Simulation summary

formula; case; method; remark; result
O vacancy near the SiO2/Si0.5Ge0.5(001) interface, with Si0.5Ge0.5 strained to Si; 0.1 Å into the amorphous SiO2 from interface 1, total charge +1, reaction: among the atoms of Si-H-Si, a step that breaks Si-H and forms Si-Si and O-H; HISS + transition-state theory with a kT/h prefactor; "one path at one site in one model; a more direct path may be much lower; more than one step, with one saddle converged; not checked against measurements"; "log10(k_forward [s⁻¹]), ZPE included, at 125 °C -12.2; log10(k_forward [s⁻¹]), ZPE included, at 400 °C -1.7; log10 of the reverse-reaction rate per second with zero-point vibrational energy correction, 125 °C -0.5; log10 of the reverse-reaction rate per second with zero-point vibrational energy correction, 400 °C 5.2"
an O vacancy near the interface of HfO2 on GaN(0001); 2.5 Å into the amorphous HfO2 from interface 1, the Ga face, (0001), of GaN against HfO2, total charge +1, reaction: H in the O vacancy → the vacancy + H on a nearby anion; HISS + transition-state theory with a kT/h prefactor; "one path at one site in one model; not checked against measurements"; "log10(k_forward [s⁻¹]), ZPE included, at 125 °C -19.8; log10(k_forward [s⁻¹]), ZPE included, at 400 °C -6.2"
dangling bond of Si3≡Si• type near the Si(001)/HfSiO4 interface; 0.5 Å into the Si from interface 2, the lower (001) face of Si against HfSiO4, total charge 0, reaction: Si• + HCl → Si-Cl + H; HSE06 + transition-state theory with a kT/h prefactor; "one path at one site in one model; a route with other bond changes is lower; the released atom ends up bonded, not free; not checked against measurements"; "log10(k_forward [s⁻¹]), ZPE included, at 125 °C 6.5; log10(k_forward [s⁻¹]), ZPE included, at 400 °C 9.4; log10 of the reverse-reaction rate per second with zero-point vibrational energy correction, 125 °C -10.0; log10 of the reverse-reaction rate per second with zero-point vibrational energy correction, 400 °C -0.4"
germanium dangling bond with two Ge neighbors and one O neighbor, near the interface between Ge(001) and GeO2; 0.9 Å into the Ge from interface 1, total charge 0, reaction: Ge• + NH3 → Ge-NH2 + H; HSE06 + transition-state theory with a kT/h prefactor; "one path at one site in one model; the dangling bond's spin starts on another atom; the bonds that change differ from those named; the released atom ends up bonded, not free; not checked against measurements"; "log10(k_forward [s⁻¹]), ZPE included, at 125 °C -7.2; log10(k_forward [s⁻¹]), ZPE included, at 400 °C 1.2; log10 of the reverse-reaction rate per second with zero-point vibrational energy correction, 125 °C 10.6; log10 of the reverse-reaction rate per second with zero-point vibrational energy correction, 400 °C 11.8"